First-principles data

- ZrCuAs2 (P4/nmm): r2SCAN interband ε2 (0.5 eV) 32, interband ε2 (0.75 eV) 22, interband ε2 (1 eV) 27, interband ε2 (1.25 eV) 32, interband ε2 (1.5 eV) 28, interband ε2 (2 eV) 23